Within HSE, In₅AlAs₃Sb₃ in No. 6 is found to have a theoretical maximum bandgap in the neighbourhood of the Fermi energy of 0.350 eV and a theoretical electronic gap between occupied and empty levels of 0.350 eV.
BaPbTi₂O₆ in No. 25 was studied in HISS, where its harmonic average of the effective mass of holes over crystal directions equals 0.591 m_0.